Calculated properties

LAK with a full core hole on r2SCAN geometries predicts that an O atom (of a hydroxyl; neighbours Ga at 1.93 Å (which has 4 O), In at 2.35 Å (6 O); H at 0.975 Å; 0.97 Å from the defect) at interstitial H (charge +1; as a hydroxyl; nearest metals Ga at 2.4 Å, In at 2.6 Å, In at 2.8 Å, Zn at 2.9 Å and Ga at 3.1 Å) in a-InGaZnO$_4$ (cooling rate 270 K/ps) (1 eV broadening, energy scale calibrated to ZnO's measured peak) (remark: not checked against measurements; a learned potential made the glass) has a peak cross-section of the O K-edge absorption (the only peak) of 2.10 Mb.
r2SCAN with half a core hole predicts that an O atom (neighbours Ga at 1.88 Å (which has 4 O), Ga at 1.90 Å (4 O), Ga at 1.94 Å (4 O)) in amorphous Ga-Zn oxide (Ga:Zn = 2:1) (defect-free, quenched sample 6, 1 eV broadening, energy scale calibrated to ZnO's measured peak) (remark: not checked against measurements; a learned potential made the glass) has a peak cross-section of the O K-edge absorption (the only peak) of 1.50 Mb.
r2SCAN with half a core hole predicts that an O atom (neighbours Zn at 1.87 Å (which has 4 O), Zn at 1.88 Å (4 O), Zn at 1.93 Å (4 O); 2.94 Å from the defect) at an O vacancy (charge 0; the missing O was bonded to 2 In and 1 Zn; nearest metals In at 2.0 Å, In at 2.1 Å, Zn at 2.6 Å, Zn at 2.8 Å and Zn at 3.4 Å) in amorphous In-Zn oxide (In:Zn = 1:3) (1 eV broadening, energy scale calibrated to ZnO's measured peak) (remark: not checked against measurements; a learned potential made the glass; it may ionize in a larger cell) has a peak cross-section of the O K-edge absorption (1st of 4 peaks) of 1.08 Mb, a peak cross-section of the O K-edge absorption (2nd of 4 peaks) of 0.90 Mb, a peak cross-section of the O K-edge absorption (3rd of 4 peaks) of 0.69 Mb and a peak cross-section of the O K-edge absorption (4th of 4 peaks) of 0.59 Mb.
LAK with a full core hole on r2SCAN geometries gives an O atom (neighbours Zn at 1.97 Å (which has 4 O), In at 2.20 Å (5 O), In at 2.27 Å (7 O), In at 2.37 Å (6 O); 2.76 Å from the defect) at an O vacancy (charge +2; the missing O was bonded to 3 In; nearest metals In at 2.1 Å, In at 2.6 Å, In at 3.4 Å, In at 3.5 Å and In at 3.5 Å) in In-Zn-O in the amorphous phase (In:Zn at. ratio 2:1) (1 eV broadening, energy scale calibrated to ZnO's measured peak) (remark: not checked against measurements; a learned potential made the glass) a peak cross-section of the O K-edge absorption (1st of 2 peaks) of 1.30 Mb and a peak cross-section of the O K-edge absorption (2nd of 2 peaks) of 0.65 Mb.
r2SCAN with a full core hole predicts that an O atom (neighbours Zn at 2.12 Å (which has 4 O), In at 2.15 Å (5 O), In at 2.15 Å (6 O), In at 2.18 Å (5 O)) in amorphous In-Ga-Zn-O (In:Ga:Zn = 10:1:1) (defect-free, quenched sample 7, 1 eV broadening, energy scale calibrated to ZnO's measured peak) (remark: not checked against measurements; a learned potential made the glass) has a peak cross-section of the O K-edge absorption (1st of 3 peaks) of 1.10 Mb, a peak cross-section of the O K-edge absorption (2nd of 3 peaks) of 0.89 Mb and a peak cross-section of the O K-edge absorption (3rd of 3 peaks) of 0.45 Mb.
r2SCAN with a full core hole predicts that an O atom (neighbours In at 2.08 Å (which has 6 O), In at 2.17 Å (6 O), In at 2.28 Å (5 O), In at 2.29 Å (6 O)) in In-Zn-O in the amorphous phase (In:Zn at. ratio 5:1) (defect-free, quenched sample 7, 1 eV broadening, energy scale calibrated to ZnO's measured peak) (remark: not checked against measurements; a learned potential made the glass) has a peak cross-section of the O K-edge absorption (1st of 2 peaks) of 1.26 Mb and a peak cross-section of the O K-edge absorption (2nd of 2 peaks) of 0.85 Mb.
r2SCAN with a full core hole predicts that an O atom (neighbours In at 2.10 Å (which has 6 O), In at 2.18 Å (5 O), In at 2.21 Å (5 O), In at 2.24 Å (6 O)) in amorphous In$_2$O$_3$ (defect-free, quenched sample 7, 1 eV broadening, energy scale calibrated to ZnO's measured peak) (remark: not checked against measurements; a learned potential made the glass) has a peak cross-section of the O K-edge absorption (1st of 3 peaks) of 1.04 Mb, a peak cross-section of the O K-edge absorption (2nd of 3 peaks) of 0.71 Mb and a peak cross-section of the O K-edge absorption (3rd of 3 peaks) of 0.43 Mb.
r2SCAN with a full core hole predicts that an O atom (neighbours Ga at 1.84 Å (which has 4 O), Zn at 2.01 Å (4 O), In at 2.11 Å (6 O), In at 2.59 Å (7 O)) in amorphous In-Ga-Zn oxide (In:Ga:Zn = 1:2:1) (defect-free, quenched sample 7, 1 eV broadening, energy scale calibrated to ZnO's measured peak) (remark: not checked against measurements; a learned potential made the glass) has a peak cross-section of the O K-edge absorption (1st of 2 peaks) of 1.18 Mb and a peak cross-section of the O K-edge absorption (2nd of 2 peaks) of 1.00 Mb.
r2SCAN with a full core hole predicts that an O atom (neighbours In at 2.02 Å (which has 5 O), In at 2.03 Å (6 O), Zn at 2.09 Å (5 O); 3.99 Å from the defect) at an O vacancy (charge +2; the missing O was bonded to 4 In; nearest metals In at 2.0 Å, In at 2.6 Å, In at 2.6 Å, In at 2.7 Å and In at 3.6 Å) in amorphous In-Ga-Zn oxide (In:Ga:Zn = 4:1:1) (1 eV broadening, energy scale calibrated to ZnO's measured peak) (remark: not checked against measurements; a learned potential made the glass; includes a lasting rearrangement of the glass) has a peak cross-section of the O K-edge absorption (1st of 4 peaks) of 0.78 Mb, a peak cross-section of the O K-edge absorption (2nd of 4 peaks) of 0.74 Mb, a peak cross-section of the O K-edge absorption (3rd of 4 peaks) of 0.69 Mb and a peak cross-section of the O K-edge absorption (4th of 4 peaks) of 0.41 Mb.
r2SCAN with a full core hole predicts that an O atom (neighbours Ga at 1.82 Å (which has 4 O), Ga at 1.89 Å (5 O), In at 2.14 Å (6 O)) in amorphous In-Ga oxide (In:Ga = 1:5) (defect-free, quenched sample 6, 1 eV broadening, energy scale calibrated to ZnO's measured peak) (remark: not checked against measurements; a learned potential made the glass) has a peak cross-section of the O K-edge absorption (1st of 4 peaks) of 1.12 Mb, a peak cross-section of the O K-edge absorption (2nd of 4 peaks) of 0.83 Mb, a peak cross-section of the O K-edge absorption (3rd of 4 peaks) of 1.01 Mb and a peak cross-section of the O K-edge absorption (4th of 4 peaks) of 0.50 Mb.
r2SCAN with a full core hole predicts that an O atom (of a hydroxyl; neighbours Zn at 2.04 Å (which has 4 O), Zn at 2.08 Å (4 O), Zn at 2.15 Å (4 O); H at 0.983 Å; 0.98 Å from the defect) at interstitial H (charge +1; as a hydroxyl; nearest metals Zn at 2.4 Å, Zn at 2.5 Å, Zn at 2.5 Å, Ga at 3.0 Å and Zn at 3.0 Å) in Ga-Zn-O in the amorphous phase (Ga:Zn at. ratio 1:1) (1 eV broadening, energy scale calibrated to ZnO's measured peak) (remark: not checked against measurements; a learned potential made the glass) has a peak cross-section of the O K-edge absorption (1st of 2 peaks) of 1.73 Mb and a peak cross-section of the O K-edge absorption (2nd of 2 peaks) of 0.57 Mb.
r2SCAN with a full core hole gives an O atom (neighbours Ga at 1.85 Å (which has 5 O), Ga at 1.98 Å (5 O), In at 2.23 Å (6 O)) in In-Ga-O in the amorphous phase (In:Ga at. ratio 1:2) (defect-free, quenched sample 7, 1 eV broadening, energy scale calibrated to ZnO's measured peak) (remark: not checked against measurements; a learned potential made the glass) a peak cross-section of the O K-edge absorption (1st of 5 peaks) of 0.92 Mb, a peak cross-section of the O K-edge absorption (2nd of 5 peaks) of 0.87 Mb, a peak cross-section of the O K-edge absorption (3rd of 5 peaks) of 0.65 Mb, a peak cross-section of the O K-edge absorption (4th of 5 peaks) of 0.61 Mb and a peak cross-section of the O K-edge absorption (5th of 5 peaks) of 0.40 Mb.